DFT results

compound; space group; system; theory; result
barium metaniobate; Pbam; (100) face; r²SCAN; surface formation energy 0.77 J m-2
CuMgInTe3; Cm; -; r2SCAN+rVV10 with independent particles and HSE06's gap, where absorption reaches 1 per μm; photon energy at α = 1 × 10⁴ cm⁻¹ 1.54 eV
CuC₄N₂H₄Cl₂; C2/m; -; r2SCAN+rVV10; formation energy from the elements -0.21 eV per atom
CuCoMn4S8; F-43m; -; r²SCAN; theoretical bandgap 0.00 eV
Mg3Se2S; Cc; -; r2SCAN+rVV10; "LTC in the direction of easiest heat flow at 300 K from the phonon Boltzmann equation at the r2SCAN level 13.39 W/m·K; ΔκL/κL from natural to isotopically pure composition (r2SCAN+vdW, 300 K) 4.7 %"
La₂GeH₂; P3̄m1; -; HSE06; theoretical bandgap 0.11 eV
intermetallic Cu₇Ag; Fm3̄m; (110) face; r²SCAN; surface formation energy 1.58 J m-2
Hg2SiS4; I-42m; -; Boltzmann equation in r2SCAN; "off-diagonal share of the lattice thermal conductivity at 300 K from r2SCAN Boltzmann transport 20.62 %; ratio of maximum to minimum directional lattice thermal conductivity at 300 K from the Boltzmann transport equation with the r2SCAN functional 1.05; 300 K lattice thermal conductivity (LTC) in the lowest-κ direction from r2SCAN Boltzmann transport calculations 0.52 W/m·K; average phonon broadening relative to mode frequency at 300 K from the BTE with the r2SCAN functional 6.02 %; average lattice thermal conductivity at 300 K (r2SCAN) 0.538 W/m·K"
Ag₂MgSiSe₄; I4̄2m; (102) face; DD-RSH-CAM, as a correction to r2SCAN+rVV10; "IP (DD-RSH-CAM) 6.42 eV; DD-RSH-CAM electron affinity 4.08 eV"
aluminum monoselenide; P6₃/mmc; -; HSE06+D3; theoretical bandgap 1.62 eV
scandium platinum germanide ScPtGe; Pnma; (101) face; r²SCAN; surface formation energy 1.35 J m-2
RhSbSe; P2₁3; -; HSE06; theoretical bandgap 1.21 eV